Calculated properties

With CCSD(T)//ωB97X-D3(BJ), we obtain for the gas-phase EI fragmentation ZnH(SiH₃) + e⁻ → [Zn(SiH₃)]⁺ + H + 2e⁻ (remark: not checked against measurements) a thermodynamic energy threshold E_thr at 0 K of 10.09 eV.

Calculations on the gas-phase dissociative electron attachment e⁻ + CH2tBu → tBu⁻ + CH2 (parent molecule: neopentyl radical) with B2GP-PLYP-D3(BJ)//ωB97X-D3(BJ) (remark: not checked against measurements) yield a thermodynamic energy threshold E_thr at 0 K of 4.11 eV.

Calculations on the gas-phase dissociative ionization e⁻ + Hf(NMe2)(OEt) → Hf(OEt) + NMe2⁺ + 2 e⁻ with r2SCAN-D4//ωB97X-D3(BJ) (remark: not checked against measurements; a ground state's spin is unsure; the ion is taken intact, though it has a lower isomer) yield a thermodynamic energy threshold E_thr at 0 K of 12.21 eV.

With PBE0-D3(BJ)//ωB97X-D3(BJ), we obtain for the gas-phase DEA channel SiF₂(OH) + e⁻ → SiF₂ + OH⁻ (remark: not checked against measurements) a thermodynamic energy threshold E_thr at 0 K of 1.87 eV.

Calculations on the gas-phase DEA channel HOCH₂CH₂OH + e⁻ → CH₂CH₂OH + OH⁻ (parent molecule: ethylene glycol) with CCSD(T)//ωB97X-D3(BJ) (remark: not checked against measurements) yield a thermodynamic energy threshold E_thr at 0 K of 2.26 eV.

Calculations on the gas-phase ion-pair formation e⁻ + Se(OH)(OMe) → Se(OMe)⁺ + OH⁻ + e⁻ with CCSD(T)//ωB97X-D3(BJ) (remark: not checked against measurements) yield a thermodynamic energy threshold E_thr at 0 K of 9.86 eV.

Calculations on the reaction GaClI(g) + e⁻ → GaCl⁺(g) + I⁻(g) + e⁻ with B2GP-PLYP-D3(BJ)//ωB97X-D3(BJ) (remark: not checked against measurements) yield a thermodynamic energy threshold E_thr at 0 K of 7.88 eV.

Calculations on the gas-phase ion-pair formation e⁻ + SiMeF3 → SiF3⁻ + CH3⁺ + e⁻ with B2GP-PLYP-D3(BJ)//ωB97X-D3(BJ) (remark: not checked against measurements) yield a thermodynamic energy threshold E_thr at 0 K of 11.74 eV.

With PBE0-D3(BJ)//ωB97X-D3(BJ), we obtain for Cl⁺ fragment ion production via e⁻ + LaFCl₂ → LaFCl + Cl⁺ + 2e⁻ in the gas phase (remark: not checked against measurements) a thermodynamic energy threshold E_thr at 0 K of 18.23 eV.

Calculations on the gas-phase dissociative electron attachment e⁻ + GaMe2Et → GaMeEt + CH3⁻ with ωB97M-V//ωB97X-D3(BJ) (remark: not checked against measurements) yield a thermodynamic energy threshold E_thr at 0 K of 3.16 eV.

Calculations on H atom elimination from SnH(SiH₃) upon gas-phase electron capture to leave the Sn(SiH₃)⁻ anion with ωB97M-V//ωB97X-D3(BJ) (remark: not checked against measurements) yield a thermodynamic energy threshold E_thr at 0 K of 1.06 eV.

Calculations on the gas-phase dissociative ionization e⁻ + InBr3(SMe2) → InBr3⁺ + Me2S + 2 e⁻ with ωB97M-V//ωB97X-D3(BJ) (remark: not checked against measurements) yield a thermodynamic energy threshold E_thr at 0 K of 11.27 eV.

Calculations on the gas-phase ion-pair formation e⁻ + Mo(MeCp)(CO)(NO) → Mo(MeCp)(CO)⁺ + NO⁻ + e⁻ with PBE0-D3(BJ)//ωB97X-D3(BJ) (remark: not checked against measurements) yield a thermodynamic energy threshold E_thr at 0 K of 9.39 eV.

With CCSD(T)//ωB97X-D3(BJ), we obtain for F⁺ fragment ion production via e⁻ + SiHF → SiH + F⁺ + 2e⁻ in the gas phase (remark: not checked against measurements) a thermodynamic energy threshold E_thr at 0 K of 23.49 eV.

Calculations on the gas-phase ion-pair formation e⁻ + GaMe2(StBu) → GaMe2⁺ + StBu⁻ + e⁻ with B2GP-PLYP-D3(BJ)//ωB97X-D3(BJ) (remark: not checked against measurements) yield a thermodynamic energy threshold E_thr at 0 K of 7.55 eV.

With B2GP-PLYP-D3(BJ)//ωB97X-D3(BJ), we obtain for the W(CO)₅⁻ + H₂O⁺ ion-pair channel of gas-phase W(CO)₅(OH₂) under electron impact (remark: not checked against measurements) a thermodynamic energy threshold E_thr at 0 K of 11.29 eV.